- germanium diffusion along the coincidence-site-lattice interface between iridium (111) and titanium-terminated TiN(111), 16:13 heterointerface supercell, azimuthal angle 13.9°, misfit strain of 0.8% and 0.8% accommodated in TiN: RPBE (remark: the same calculation in r2SCAN missed its lab check; an idealized interface; metastable, as the host can rebuild around the defect) migration barrier of the pair of substitutional Ge and a vacancy on Ir sites (along [-101]) 2.21 eV, migration barrier of the pair of substitutional Ge and a vacancy on Ir sites (along [1-21]) 2.21 eV